Calculated properties

Within GGA-PBEsol, PdGaSn (space group R3m) is found to have a calculated bandgap of 0.00 eV.

Within r2SCAN meta-GGA, Ag₂CdSnSe₂Te₂ (space group #5) is found to have a density of 5.790 g cm⁻³, a ⟨dNN⟩ of 2.658 angstrom, a cell parameter a of 14.08 angstrom, a unit-cell edge length b of 6.241 angstrom, a cell parameter along the c axis of 6.217 angstrom and an interaxial angle β in the conventional cell of 115.5 deg.

Ca2CuAgMnO2S2 (space group I-4m2) was studied in HSE06 hybrid DFT, where its maximum atom-resolved spin moment equals 4.288 μB.

Ni₂AuCuSn₄ (space group #164) was studied in r2SCAN meta-GGA, where its cell parameter a equals 4.067 angstrom, its cell parameter along the c axis equals 10.40 angstrom, its density equals 9.502 g cm⁻³ and its ⟨dNN⟩ equals 2.586 angstrom.

Co₃Pd₂ (space group #166) (in the ferromagnetic phase) was studied in GGA-PBEsol, where its N(E) within ~0.4 eV of EF equals 1.070 states/eV per atom, its spin polarization P close to the Fermi level equals -65.95 % and its maximum atom-resolved spin moment equals 1.924 μB.

Within r2SCAN meta-GGA, Lu₃NiGa₂In₃ (space group #189) is found to have a formation energy of -0.63 eV per atom.

C4H4As8 (space group P21/c) was studied in GGA-PBEsol, where its direction-averaged hole mass mh (harmonic mean) equals 0.788 m_0.

Within r2SCAN meta-GGA, TiHf₂NbO₈ (space group #8) (uniaxial strain ε = +2.4% along [001]) is found to have a strain energy of 5.634 meV/atom and a uniaxial tensile stress (negative in compression) of 5.917 GPa.

VInO3 (space group P63/mmc) (on the lattice of VGaO3) was studied in r2SCAN meta-GGA, where its ⟨dNN⟩ equals 1.949 angstrom and its average nearest-neighbor distance at the 5-coordinate In site equals 1.945 angstrom.

WGe2 (space group I4/mmm) (+1.2% biaxial strain in the (001) plane) was studied in r2SCAN meta-GGA, where its N(E) within ~0.2 eV of EF equals 0.193 states/eV per atom, its average electron speed at the Fermi level equals 4.526 10⁵ m/s, its strain energy equals 5.607 meV/atom and its average in-plane stress (σxx + σyy)/2 (tensile > 0) equals 4.934 GPa.

Pb₃CdS₄ (space group #123) was studied in r2SCAN meta-GGA, where its CBM effective mass equals 0.34 m_0.

CuIn₅ (space group #123) (under biaxial strain of -4.5% in the (100) plane) was studied in r2SCAN meta-GGA, where its cell parameter along the c axis equals 12.97 angstrom, its density equals 7.797 g cm⁻³, its ⟨dNN⟩ equals 2.940 angstrom, its minimum distance from In to its nearest neighbors equals 2.823 angstrom, its longest In–X distance (X = first-shell neighbor) equals 3.426 angstrom and its (100) out-of-plane strain equals 7.001 %.